Calculated properties

Formula, System, Method, Remark, Smallest bonded O–Al distance [Å], Maximum bond distance r_max(O–Al) [Å], Oxygen–silicon bond distance to the adsorbate [Å]
clean (0001) face of Al₂O₃ in the alpha phase, "surface O atom (bonded to 2 Al, and to Si of the adsorbate; 0.2 Å above the adsorbate-free surface's top heavy atom) beside reacted SiCl4 (split into Cl3Si (on Al and O) and Cl (on Al)), coverage 0.73 per nm²", r2SCAN+rVV10, other products may be lower, 1.89, 1.98, 1.63